DFT results

[PET-MAD-S 1.6 (machine-learned potential)] Ga₄P₃As (space group Pmm2, orthorhombic) (remark: without LO-TO splitting): top zone-centre optical mode = 365 cm⁻¹
[BLYP] Ru₃IrO₈ (space group C2/m, monoclinic): density of electronic states g(E) within roughly 0.4 eV on either side of the Fermi level = 0.597 states/eV per atom